First-principles data

| compound | case | theory | remark | result |
|---|---|---|---|---|
| excess carbon atom in a-Ti42Si8N50 | single cell, highest saddle point on the lowest-barrier percolation path, Ti neighbors at 1.99, 2.01 and 2.13 Å | r²SCAN | a learned potential made the glass; no mode is imaginary here, as the unstable one also moves the host | lowest of the three local vibrational mode (LVM) frequencies of C in the frozen host 110 1/cm; frequency of the second-lowest of the three carbon vibrational modes with the host held fixed 482 1/cm; ν_max of the three C modes (host fixed) 596 1/cm |
| subsurface C interstitial at the Al-terminated RuAl(100) surface | C areal density 1.4 nm⁻², energetically preferred site between 2.15 and 4.3 Å deep | rev-vdW-DF2 | - | smallest of the three carbon vibration frequencies in the rigid-lattice approximation 532 1/cm; vibrational wavenumber of C in the frozen host (intermediate mode of three) 535 1/cm; C local vibrational mode (LVM) frequency, highest of three, host frozen 855 1/cm |